First-principles data

Formula & Space group & System & Functional & Remark & Result & lab value \\
\hline
lithium niobite (LiNbO2) & - & at 3 GPa & DFT-PBE & - & theoretical Eg (direct) 1.675 eV & - \\
TaTiRu2Co2 & Imm2, #44 & -3% biaxial strain in the (010) plane & DFT-r2SCAN & - & a-axis lattice constant 4.626 angstrom; unit-cell edge length b 5.134 angstrom; cell length c 6.710 angstrom; theoretical density 11.44 g cm⁻³; average nearest-neighbor distance 2.473 angstrom; shortest bond length from Ru to its first coordination sphere 2.394 angstrom & - \\
As2Se3 & - & two-dimensional crystal, +1.6% uniaxial strain along a shortest lattice vector, other dimensions held & PET-MAD-S 1.6 (machine-learned potential) & doubtful: it relaxed to a cell whose proportions differ from the given one's by over 8% & total energy per atom referenced to zero strain 0.381 meV atom⁻¹; σ2D (uniaxial, tensile positive) 0.138 N/m & - \\
rock-salt LiI & - & at 3 GPa & DFT-HSE06 & - & theoretical Eg (direct) 5.715 eV & LiI (rock salt, Fm-3m) at ambient pressure: band gap 6.1 eV (mostly low-temperature values) \\
BaNiAlF7 & C2/c & - & PBE+U & - & atomic volume 13.6 Å³/atom & - \\
B2NSb & P-6m2, #187 & - & DFT (LDA) & - & atomic volume 14.5 Å³/atom & - \\
HfGeSi2O8 & I-4, #82 & on the lattice of HfZrSi2O8 & DFT-PBEsol & - & theoretical Eg (direct) 1.748 eV & - \\
Ru7Rh & Amm2 & +2.4% shear strain between [001] and [100] & vdW-DF2 & - & DOS near EF (about ±0.2 eV) 0.885 states/eV per atom & - \\
GeSn2N4 & Pm, #6 & at 4 GPa & DFT-PBEsol & - & a-axis lattice constant 8.345 angstrom; unit-cell edge length b 3.275 angstrom; cell length c 8.302 angstrom; theoretical density 6.091 g cm⁻³; average nearest-neighbor distance 1.927 angstrom; shortest bond length from Sn to its first coordination sphere 1.987 angstrom & - \\
PbZn4Se5 & I4/mmm, #139 & - & DFT-PBE & - & theoretical band gap 0.00 eV & - \\
PbGe5C6 & P3m1, #156 & - & r2SCAN+D3(BJ) & - & theoretical Eg (direct) 1.284 eV & - \\
Co2FeAl & Cmcm, #63 & - & DFT-PBEsol & - & atomic volume 11.2 Å³/atom & - \\